Simulation summary

According to r²SCAN on HSE06 geometries, Al on Zr's site next to C on O's site in HfZrO4 (Pc) (polar orthorhombic phase, Hf and Zr in alternate (001) planes, charge 0, spin 1/2, on the O site with 1 Hf and 2 Zr at a mean 2.11 Å, about C1 symmetry, nucleus: O with 1 C at 1.48 Å, 1 Zr at 2.11 Å and 2 Hf at 2.21 to 2.84 Å, 1.48 Å from the atom with the most spin) has an e²qQ/h for ¹⁷O of -7.27 MHz and a spin-up minus spin-down electron count in the atom's Voronoi cell of 0.066 electrons.
At the r²SCAN on HSE06 geometries level, Fe incorporated on the Ti sublattice in rutile TiO2 (charge -1, spin 5/2, about D2h symmetry, nucleus: O with 2 Ti at 1.90 to 1.92 Å and 1 Fe at 2.00 Å, 2.0 Å from the atom with the most spin, mean of 4 alike) shows an e²qQ/h for ¹⁷O of 1.58 MHz and a spin-up minus spin-down electron count in the atom's Voronoi cell of 0.118 electrons.